First-principles data

Crystal	Space group	Case	Theory	Density of states within about 0.2 eV of the Fermi level [states/eV per atom]
AuPTe	Cm, monoclinic	[010] axis strained uniaxially by +2.4%	M06-SX	0.184